Q: What does RPBE give for a single Cu adatom at an Sb-substituted close-packed step of Cu(100), with every second edge atom replaced by Sb (remark: the same calculation in r2SCAN+rVV10 missed its lab check on barriers; the adatom is metastable, as it's lower once it enters or rearranges the surface; it may sink or react before it hops; the added element's arrangement is assumed)?
A: The upper-terrace diffusion barrier (hopping) is 0.501 eV, the Ea for hopping along the step foot is 0.349 eV, the barrier for adatom descent by rolling over the step edge, from the upper-edge site is 0.700 eV, the additional step-edge barrier for hopping down, taken as descent saddle energy minus terrace saddle energy is 0.441 eV, the interlayer diffusion barrier by the exchange (push-out) mechanism, from the upper step edge is 0.085 eV and the Schwoebel barrier for exchange at the step edge (descent saddle less terrace saddle) is -0.173 eV.